Simulation summary

Within PBEsol on HSE06 geometries, a lithium substitutional on zinc next to a sodium substitutional on zinc (Li_Zn–Na_Zn) in B4 zinc oxide (charge -1, spin 1/2, about C1 symmetry, nucleus: Zn with 4 O at 1.95 to 1.99 Å, 4.7 Å from the atom with the most spin) (remark: the isotropic part lacks core polarization) is found to have a ⁶⁷Zn Fermi contact parameter a of -3.25 MHz and an axial hyperfine parameter b(⁶⁷Zn) (where A∥ = a + 2b) of 1.29 MHz.